Simulation summary

trigonal LaPtNbO6 (P312) by r²SCAN → net magnetic moment 0.0 μB per atom
orthorhombic Fe2AlCrO6 (Pna21) by r²SCAN+U → net magnetic moment 0.0 μB per atom
monoclinic C5H4 (P21/m) by r²SCAN+rVV10 → net magnetic moment 0.0 μB per atom
monoclinic YScZrO5 (P21/c) by r²SCAN → net magnetic moment 0.0 μB per atom
orthorhombic La2Te3 (Pnma) by r²SCAN+rVV10 → net magnetic moment 0.0 μB per atom
monoclinic Lu2HgSiO6 (P21/c) by r²SCAN+rVV10 → net magnetic moment 0.0 μB per atom
orthorhombic Sc2S3 (Pbcn) by r²SCAN+rVV10 → net magnetic moment 0.0 μB per atom
tetragonal Y2Cr3Sn5 (P4/mnc) by r²SCAN → net magnetic moment 0.0 μB per atom
triclinic GaCrGeS5 (P-1) by r²SCAN+rVV10 → net magnetic moment 0.0 μB per atom
MnInAs (P4/nmm) by r²SCAN → net magnetic moment 0.0 μB per atom
monoclinic Sr3ZrO5 (C2) by r²SCAN → net magnetic moment 0.0 μB per atom
MgSnSe (Imm2) by r²SCAN+rVV10 → net magnetic moment 0.0 μB per atom